First-principles data

Task: estimate the hybrid DFT (HSE06) result for Al on C's site next to Be on C's site in C in Fd-3m (charge 0, spin 1/2, about Cs symmetry, nucleus: C with 4 C at 1.53 to 1.55 Å, 2.41 Å from the atom with the most spin).
Answer: smallest-magnitude principal value of the ¹³C hyperfine tensor 11.9 MHz, A(¹³C) principal value (second largest in magnitude) 12.3 MHz, largest-magnitude principal component of the carbon-13 HFC tensor 25.2 MHz and core spin-polarisation contribution to the ¹³C Fermi contact term -4.52 MHz

Q: What does hybrid DFT (HSE06) give for Cl on C's site next to N on C's site in 4H-SiC in P63mc (4H polytype, charge +1, spin 1/2, on the hexagonal site of C and the hexagonal site of C, about C1 symmetry, nucleus: C with 4 Si at 1.83 to 1.91 Å, 1.83 Å from the atom with the most spin)?
A: The smallest-magnitude principal value of the ¹³C hyperfine tensor is 28.7 MHz, the A(¹³C) principal value (second largest in magnitude) is 29.0 MHz, the largest-magnitude principal component of the carbon-13 HFC tensor is 33.8 MHz and the core spin-polarisation contribution to the ¹³C Fermi contact term is 0.23 MHz.

Task: estimate the hybrid DFT (HSE06) result for a pair made of a substitutional zirconium impurity at the silicon site and a substitutional carbon impurity at the oxygen site in low quartz (silicon dioxide) (charge +1, spin 1/2, about C1 symmetry, nucleus: C with 1 O at 1.35 Å, 1 Si at 1.82 Å and 1 Zr at 2.13 Å, part of the defect and with the most spin) (remark: a lower, rearranged state exists).
Answer: smallest-magnitude principal value of the ¹³C hyperfine tensor 11.7 MHz, A(¹³C) principal value (second largest in magnitude) 16.0 MHz, largest-magnitude principal component of the carbon-13 HFC tensor 177 MHz and core spin-polarisation contribution to the ¹³C Fermi contact term -61.9 MHz

Task: estimate the hybrid DFT (HSE06) result for a pair made of a vacant boron site and a substitutional carbon impurity at the nitrogen site in boron nitride (BN) in F-43m, #216 (charge -1, spin 1/2, about Cs symmetry, nucleus: C with 3 B at 1.56 Å, part of the defect, 2.75 Å from the atom with the most spin).
Answer: smallest-magnitude principal value of the ¹³C hyperfine tensor 5.08 MHz, A(¹³C) principal value (second largest in magnitude) 8.27 MHz, largest-magnitude principal component of the carbon-13 HFC tensor -11.0 MHz and core spin-polarisation contribution to the ¹³C Fermi contact term 1.68 MHz